At the r²SCAN level, Ti16SiC8As7 in P-6m2 shows an incompressibility of 179 GPa. At the r²SCAN level, NiPd in R-3m shows an incompressibility of 185 GPa.